Calculated properties

compound  symmetry  case  functional  result
Fe7Co2Al3  Immm  -  PBEsol  spin polarisation of the electronic states near the Fermi level -51.00 %; isotropic shear modulus μ (Hill approximation) 71.70 GPa; aggregate Young's modulus Y (VRH) 191.8 GPa; highest phonon frequency at q = 0 for the cell used in the calculation 384.9 cm-1; maximum atom-resolved spin moment 2.422 Bohr magnetons; Fe3Al–Co3Al mixing energy (Fm-3m endmembers as reference) 29.83 meV per atom
triclinic Ti6Cr2C3N5  P1  O incorporated on the N sublattice (site 4 of 5), 1 out of 10  r2SCAN  DOS within ~0.4 eV of E_F 0.283 states/eV per atom; spin polarisation of the electronic states near the Fermi level -21.08 %; net spin magnetization integrated over the cell 7.847 Bohr magnetons; maximum atom-resolved spin moment 2.265 Bohr magnetons
trigonal MgLaPt2Al2 intermetallic  P-3m1  Mn incorporated on the Mg sublattice, 1 out of 6  r2SCAN  energy of substitution 0.07 eV
monoclinic Ca2AlGeAs  P2_1/m  -  HSE06  computed bandgap energy 0.34 eV